compound & symmetry & case & method & remark & ionization energy [eV] \\
\hline
Mg2Zn3SSe4(0 1 0) surface & Cm, monoclinic & 6.0-Å-thick slab & DFT (PBEsol) & - & 5.85 \\
CdHgZn3Te5 & R3m & (11-20) surface, 4.4 Å film & r2SCAN meta-GGA & - & 5.56 \\
perovskite YGaO3 & Pnma & (100) surface, 8.3 Å film & HISS & - & 7.75 \\
RbLi2F3 & I4/mmm & (100) surface, 7.7 Å film & HSE06 hybrid DFT & - & 8.28 \\
BaCaAsF(1 0 1) surface & P4/nmm, tetragonal & 8.4-Å-thick slab & DFT (PBEsol) & doubtful: the cells may differ in a second way, such as a distortion that only some of them made, so their differences needn't come from the stated change & 3.46 \\
Cd5S2Se3(1 0 0) surface & I-4m2, tetragonal & 4.2-Å-thick slab & DFT (PBEsol) & - & 5.72 \\
Cs4BeP2 & R-3m & (11-20) surface, 14.9 Å film & HSE06 hybrid DFT & - & 2.46 \\
TlSe-type KInS2(1 0 0) surface & I4/mcm, tetragonal & 15.4-Å-thick slab & r2SCAN meta-GGA & - & 6.33 \\
NaCd2InS4(1 0 0) surface & I-42m, tetragonal & 12.1-Å-thick slab & DFT-LDA & - & 5.72 \\
MgPb3S2Se2(10-10) surface & R-3m, rhombohedral & 5.9-Å-thick slab & r2SCAN meta-GGA & - & 4.99 \\
KHBr2(11-20) surface & P63/mmc, hexagonal & 12.8-Å-thick slab & HSEsol & - & 7.13 \\
zirconium fluoride (ZrF4) & P21/c, monoclinic & (0 0 1) face, 3.8-Å-thick slab & HSE06 hybrid DFT & - & 11.94 \\
MgHgS2(0 1 0) surface & Cm, monoclinic & 9.4-Å-thick slab & DFT-LDA & doubtful: the cell's symmetry or starting geometry may have kept it from a lower structure & 6.01 \\
NiO2 & P63mc & sheet, 3 layers & optPBE-vdW & - & 8.31 \\
YInGaN3(1 0 0) surface & P21, monoclinic & 10.6-Å-thick slab & HSEsol & - & 6.40 \\
TiSiC2(1 1 0) surface & Pmc21, orthorhombic & 11.4-Å-thick slab & TASK & - & 4.14 \\
C3NH5Br & P-1, triclinic & sheet, 2-layer & HISS & - & 7.95 \\
In2Al3P2As3 & C2 & (100) surface, 4.5 Å film & TM & - & 4.76 \\
Hf2PtSe3Te3 & Cm, monoclinic & sheet, 2-layer & HSE12s & doubtful: this k-mesh is coarse for a metal & 5.09 \\
sodium aurate (NaAuO2) & Cmcm, orthorhombic & (1 0 0) face, 7.2-Å-thick slab & HISS & - & 6.24 \\
MgCdSTe(11-20) surface & R3m, rhombohedral & 10.8-Å-thick slab & r2SCAN meta-GGA & - & 5.57 \\
MgSn4ZnO6 & - & sheet & HSE03 & doubtful & 5.47 \\
Sn4GeS4Se6 & Cm & sheet, 2 layers & rVV10 & - & 6.16 \\
lutetium scandate (LuScO3) & P63/mmc, hexagonal & (11-20) face, 5.3-Å-thick slab & HSE06 hybrid DFT & - & 5.46 \\
Li2SnO3 & Cmc21 & (100) surface, 15.1 Å film & optB88-vdW & - & 6.45 \\
SrCa5S6 & C2/m & (010) surface, 6.0 Å film & HISS & - & 4.91 \\
SrBiF5(1 1 0) surface & C2/c, monoclinic & 8.4-Å-thick slab & HSE06 hybrid DFT & - & 8.03 \\
MgZn2S3(0 1 0) surface & Imm2, orthorhombic & 11.6-Å-thick slab & DFT-LDA & - & 6.67 \\
NaH2I & P21/m, monoclinic & sheet, 2-layer & DFT-LDA & - & 6.12 \\
SnSSe & P2/m, monoclinic & sheet, 1 ML & rev-vdW-DF2 & - & 6.33 \\
Cd3ZnS3Se(0 1 0) surface & Cm, monoclinic & 6.1-Å-thick slab & DFT (PBEsol) & - & 6.03 \\
AgAsO3(10-11) surface & R-3, rhombohedral & 12.4-Å-thick slab & HISS & - & 8.10 \\